According to PET-OMat-S (machine-learned potential), antimony selenobromide (SbSeBr) [P3m1] (ordered P3m1 structure with 25% unlike-atom pairs) (remark: doubtful: it includes the strain energy of another functional's geometry) has a formation energy of -0.3 eV per atom.

At the DFT-LDA level, Cu2MoO4 [Fd-3m] (remark: doubtful: it includes the strain energy of another functional's geometry) shows a formation energy of -1.4 eV per atom.